## WMo3 (Fm-3m), (211) surface
LDA results
work function: 4.43 eV

## Ti<sub>3</sub>Si<sub>2</sub> (P4/mbm, No. 127), (310) slab
r2SCAN results
work function: 4.06 eV

## TlPb3Se4 (Cmmm), (201) surface
r²SCAN+rVV10 results
work function: 4.67 eV

## Sc<sub>3</sub>Co<sub>4</sub>P<sub>4</sub> (Immm, No. 71), (011) slab
r2SCAN results
work function: 3.42 eV